Computed values

r2SCAN meta-GGA run on cubic diindium trioxide, point defect Na_{In}, C2-symmetric In site, charge -2 finished: distance of the sodium atom from its nominal lattice position = 0.01 Å